{"compound": "PdSe", "space_group": "P4_2/mbc", "method": "r2SCAN shifted to the HSE06 gap", "long-wavelength index of refraction": 4.30, "electronic contribution to the dielectric constant": 18.5, "refractive index at a wavelength of 589 nm": 4.80, "double refraction at long wavelengths": 0.150, "birefringence at 589 nm": 0.290, "direct absorption onset at α = 1 μm⁻¹ [eV]": 1.02}
{"compound": "ReNClF5", "space_group": "P2_1/m", "method": "r2SCAN+rVV10 shifted to the HSE06 gap", "long-wavelength index of refraction": 1.94, "electronic contribution to the dielectric constant": 3.77, "refractive index at a wavelength of 589 nm": 2.03, "double refraction at long wavelengths": 0.755, "birefringence at 589 nm": 0.892, "direct absorption onset at α = 1 μm⁻¹ [eV]": 3.26}
{"compound": "LiBaSF", "space_group": "P4/nmm", "method": "r2SCAN shifted to the HSE06 gap", "long-wavelength index of refraction": 1.91, "electronic contribution to the dielectric constant": 3.66, "refractive index at a wavelength of 589 nm": 1.96, "double refraction at long wavelengths": 0.026, "birefringence at 589 nm": 0.028, "Abbe no.": 26}
{"compound": "C11H17FN8O3", "space_group": "P-1", "method": "r2SCAN+rVV10 shifted to the HSE06 gap", "long-wavelength index of refraction": 1.73, "electronic contribution to the dielectric constant": 2.99, "refractive index at a wavelength of 589 nm": 1.77, "double refraction at long wavelengths": 0.416, "birefringence at 589 nm": 0.463, "Abbe no.": 24}